Q: What does DFT-r2SCAN give for RbO3I (R3m) (remark: doubtful: two programs disagree under PBEsol)?
A: The mean distance between the iodine site and the 3 closest atoms is 1.816 Å.